MnSb<sub>2</sub>Zr<sub>5</sub> in I4/mcm; r2SCAN, by a search for non-collinear orders; net moment μ<sub>net</sub> with unconstrained spin directions 0.00 μB per formula unit
BaCr<sub>2</sub>O<sub>4</sub> in Pmmn; r2SCAN, by a search for non-collinear orders; net moment μ<sub>net</sub> with unconstrained spin directions 0.00 μB per formula unit